compound; space group; system; functional; remark; result; experiment
MnFeAl2; Fm-3m; neutral Al vacancy (V_Al), simulation box of 32 atoms; HISS; -; "DOS within ~0.4 eV of EF 0.265 states/eV per atom; DOS spin polarization near EF -15.08 %; largest local magnetic moment (spin contribution) 3.923 Bohr magnetons"; -
HfNb2TiO8; Pm; N substituting for O (site 4 of 8), 1 in 16; SOGGA11; -; DOS within ~0.4 eV of EF 0.191 states/eV per atom; -
Mo2CoNi; P4/mmm; neutral Co-on-Mo antisite, 32-atom cell; GGA-PBEsol; -; "DOS within ~0.4 eV of EF 0.951 states/eV per atom; DOS spin polarization near EF 2.82 %; M_tot per cell 5.207 Bohr magnetons; largest local magnetic moment (spin contribution) 1.126 Bohr magnetons"; -
IrRh2Ni2Al5; R3m; -; GGA-PBEsol; -; "DOS within ~0.4 eV of EF 0.412 states/eV per atom; G_Hill 49.20 GPa; Young's modulus (Voigt–Reuss–Hill average) 136.4 GPa; second-order elastic constant C11 337.6 GPa; second-order elastic constant C12 145.1 GPa; second-order elastic constant C13 119.2 GPa"; -
Y3PdZn3Si2; P31m; neutral Zn vacancy (V_Zn), simulation box of 27 atoms; HSE; -; DOS within ~0.4 eV of EF 0.335 states/eV per atom; -
UPd2Al3; P6/mmm; -; PBEsol+D3(BJ); not the ground state; "DOS within ~0.4 eV of EF 1.279 states/eV per atom; DOS spin polarization near EF 63.08 %; largest local magnetic moment (spin contribution) 1.832 Bohr magnetons"; ordered moment 0.85 μB (hexagonal, for U)
SrCoZnP; P4/nmm; neutral P vacancy (V_P), simulation box of 32 atoms; HSE; -; "DOS within ~0.4 eV of EF 0.364 states/eV per atom; DOS spin polarization near EF 13.74 %; largest local magnetic moment (spin contribution) 1.516 Bohr magnetons"; -
Ta2NbMo9; Immm; -; HSE; -; "DOS within ~0.4 eV of EF 0.412 states/eV per atom; ΔH_mix relative to NbMo3 (Fm-3m) and TaMo3 (Fm-3m) -0.139 meV/atom"; -
NbMnPt14; P4/mmm; neutral Pt vacancy (V_Pt) (site 2 of 5), simulation box of 32 atoms; r²SCAN+rVV10; -; "DOS within ~0.4 eV of EF 0.982 states/eV per atom; DOS spin polarization near EF 6.19 %; largest local magnetic moment (spin contribution) 4.143 Bohr magnetons"; -
MgLa2Y; P4mm; -; HSE; -; DOS within ~0.4 eV of EF 1.086 states/eV per atom; -
CaCu2Zn2; I4/mmm; neutral native Cu interstitial (Cu_i), simulation box of 25 atoms; BEEF-vdW; -; DOS within ~0.4 eV of EF 0.431 states/eV per atom; -
La3Au2Ag3; P-62m; neutral O interstitial defect (O_i), simulation box of 24 atoms; GGA-PBEsol; -; DOS within ~0.4 eV of EF 0.682 states/eV per atom; -
Mn5Fe7Pd2Ni2; Pm; neutral Mn-on-Pd antisite (next to 10 Fe and 2 Mn), 32-atom cell; r²SCAN; -; "DOS within ~0.4 eV of EF 0.782 states/eV per atom; DOS spin polarization near EF -46.55 %; M_tot per cell 80.53 Bohr magnetons; largest local magnetic moment (spin contribution) 3.508 Bohr magnetons"; -
PtAu3; Pmm2; Co substituting for Pt (Co_Pt), 1 in every 8 substituted; vdW-DF-cx; -; "DOS within ~0.4 eV of EF 0.524 states/eV per atom; DOS spin polarization near EF -21.15 %; M_tot per cell 1.993 Bohr magnetons; largest local magnetic moment (spin contribution) 1.921 Bohr magnetons"; -
Hf3WAl8; Cm; -; optB88-vdW; -; DOS within ~0.4 eV of EF 0.476 states/eV per atom; -
YZrCo2; P4/mmm; Hf substituting for Zr, 1 in 8; EV93; -; "DOS within ~0.4 eV of EF 0.544 states/eV per atom; DOS spin polarization near EF 29.65 %; M_tot per cell 10.38 Bohr magnetons; largest local magnetic moment (spin contribution) 1.137 Bohr magnetons"; -